Computed values

PBEsol on rescaled r²SCAN geometries predicts that a freestanding (100) thin film (t = 1.07 nm) of Cu (copper) (space group Fm-3m, #225) (6 atomic planes, ordered array of 7.8 Cl adatoms per nm² on the upper surface) (remark: not checked against measurements) has a chlorine adsorption energy ΔE_ads per adatom (referenced to ½ Cl2, negative if favorable, without zero-point correction) of -2.08 eV.
r²SCAN gives a freestanding (110) thin film (t = 1.12 nm) of W (tungsten) (space group Im-3m, #229) (5 atomic planes, ordered array of 7 Cl adatoms per nm² on the upper surface) (remark: not checked against measurements; the adsorbed atoms are so close that they probably repel and overlap) a chlorine adsorption energy ΔE_ads per adatom (referenced to ½ Cl2, negative if favorable, without zero-point correction) of -2.68 eV.